DFT results

Q: What does rev-vdW-DF2//r2SCAN+rVV10 give for the reaction Ta(NMe2)5 → Ta(NMe2)4* + NMe2* (Ta(NMe2)5 = pentakis(dimethylamido)tantalum) at a full inhibitor layer of bis(dimethylamino)dimethylsilane (bound by SiMe2(NMe2)2 → SiC4H12N* + C2H6N*; 1.3 per nm²) on clean (110) surface of tungsten (1.48 nm² periodic slab model) (remark: not checked against measurements; a product has no bond to the surface, and might desorb; the inhibitors move aside, over an unknown barrier)?
A: The ΔE$_{rxn}$ (separated reactants → adsorbed products) is 0.63 eV.